Computed values

We ran PBEsol on a Lu dopant on a Sc site (LuSc) (next to 2 Cu and 10 Si) in orthorhombic Sc₂CuSi₃ [Fmmm] (1 in 12) and found that its substitution energy is -0.07 eV.